{"formula": "W2Ga2Al7(010) surface", "sg": "C2/m, #12", "case": "film thickness 8.1 Å", "xc": "HSE06 hybrid DFT", "theoretical energy band gap [eV]": 0.00}
{"formula": "CsCl-type CoSi", "case": "cobalt-site titanium (TiCo), 25% Ti doping", "xc": "DFT-LDA", "density of states N(E) averaged over approximately EF ± 0.4 eV [states/eV per atom]": 0.708, "spin polarization ratio near the Fermi energy [%]": -17.47, "net spin magnetic moment per cell [μB]": 1.149, "maximum local spin moment [μB]": 0.408}
{"formula": "Sc5Ag4Zn", "sg": "P4/mmm", "xc": "SOGGA", "density of states N(E) averaged over approximately EF ± 0.2 eV [states/eV per atom]": 0.835}
{"formula": "TiMnFeCo", "sg": "F-43m", "xc": "GGA-PBEsol", "magnetic moment per atom [μB/atom]": 1.03}
{"formula": "ZrTiFe2", "sg": "P4/mmm", "case": "(110) surface, 6.4 Å film", "xc": "r2SCAN meta-GGA", "remark": "doubtful", "surface energy γ [J/m^2]": 1.87}
{"formula": "Cd4Hg2SSe5", "sg": "R3, #146", "case": "neutral fluorine at an interstitial site (F_i), vs. pure elements, 24 atoms/cell", "xc": "GGA-PBEsol", "energy of formation [eV]": -1.65}
{"formula": "Cu3AgZn2Si2S8", "sg": "C2, #5", "xc": "GGA-PBEsol", "volume per atom [Å³ per atom]": 18.2}
{"formula": "LuSn2", "sg": "Cmcm, #63", "xc": "HSE06 hybrid DFT", "theoretical energy band gap [eV]": 0.00}
{"formula": "SrNi2Ge2", "sg": "I4/mmm, #139", "xc": "PBEsol+DMFT", "theoretical energy band gap [eV]": 0.00, "experimental value": "band gap 0 eV (ThCr2Si2 type, a metal, no gap)"}
{"formula": "Ti2MoAl", "sg": "P4/mmm, #123", "case": "neutral aluminum on the titanium site (AlTi), vs. pure elements, 32 atoms/cell", "xc": "MS-B86bl", "remark": "doubtful: it includes the strain energy of another functional's geometry", "energy of formation [eV]": 0.44}
{"formula": "Ta5Zn", "sg": "P2/m, #10", "xc": "GGA-PBEsol", "density of states N(E) averaged over approximately EF ± 0.4 eV [states/eV per atom]": 0.962}
{"formula": "Sr2AgGa(110) surface", "sg": "P4/mmm, #123", "case": "film thickness 13.5 Å", "xc": "AM05", "remark": "doubtful: it includes the strain energy of another functional's geometry", "surface energy γ [J/m^2]": 0.64}
{"formula": "Zr4ZnIn(010) surface", "sg": "C2/m, #12", "case": "film thickness 7.8 Å", "xc": "vdW-DF-C09", "density of states N(E) averaged over approximately EF ± 0.2 eV [states/eV per atom]": 0.947}
{"formula": "Au2InAlTe4", "sg": "I-42m, #121", "xc": "r2SCAN meta-GGA", "arithmetic mean of the Voigt and Reuss shear moduli [GPa]": 16.83, "Young's modulus (Voigt–Reuss–Hill average) [GPa]": 45.56, "C11 [GPa]": 65.71, "C12 [GPa]": 45.28, "C13 [GPa]": 44.77, "C33 [GPa]": 65.88}
{"formula": "InBiS2(010) surface", "sg": "P21/m, #11", "case": "film thickness 11.1 Å", "xc": "SG4", "theoretical energy band gap [eV]": 0.38}
{"formula": "MgY3Pd2CuAl2", "sg": "Amm2, #38", "case": "neutral copper on the palladium site (CuPd), calculated in a cell of 36 atoms", "xc": "rMS-RPBEl", "density of states N(E) averaged over approximately EF ± 0.4 eV [states/eV per atom]": 0.624}
{"formula": "BeZnSn2As4(100) surface", "sg": "I-4, #82", "case": "film thickness 11.4 Å", "xc": "GGA-PBEsol", "theoretical minimum direct band gap [eV]": 0.808}
{"formula": "TaPd5Zn4", "sg": "P4/mmm", "xc": "HSE06 hybrid DFT", "density of states N(E) averaged over approximately EF ± 0.4 eV [states/eV per atom]": 0.272}
{"formula": "Co3Cu(110) surface", "sg": "P4/mmm, #123", "case": "film thickness 7.0 Å", "xc": "GGA-PBEsol", "surface energy γ [J/m^2]": 2.59}
{"formula": "AgCu3Zn4", "sg": "P4/mmm, #123", "case": "copper-site gold (AuCu) (site 3 of 3), sublattice concentration 1/12", "xc": "PET-OMAD-S (machine-learned potential)", "energy of substitution [eV]": -0.16}
{"formula": "Sn2Si3", "sg": "Cm", "case": "As substituting for Sn (site 1 of 4), 1 in 12", "xc": "r2SCAN+SOC", "density of states N(E) averaged over approximately EF ± 0.4 eV [states/eV per atom]": 0.182}
{"formula": "Rh3Zn2Al", "sg": "Cmmm, #65", "case": "neutral vacancy on the zinc sublattice (VZn) (site 3 of 3), vs. pure elements, 36 atoms/cell", "xc": "GGA-PBEsol", "energy of formation [eV]": 2.94}
{"formula": "Ge3C2", "sg": "I-4m2, #119", "case": "neutral vacancy on the carbon sublattice (VC) (site 1 of 2), calculated in a cell of 50 atoms", "xc": "r2SCAN meta-GGA", "average displacement of first-nearest-neighbor atoms away from the defect site [angstrom]": -0.157, "maximum host-atom displacement [angstrom]": 0.268}
{"formula": "Ba2OTe", "sg": "P4/nmm", "case": "Sb substituting for Te, 12.5% Sb", "xc": "DD-RSH-CAM", "theoretical highest occupied to lowest unoccupied eigenvalue gap [eV]": 1.308, "net spin magnetic moment per cell [μB]": 1, "maximum local spin moment [μB]": 0.465}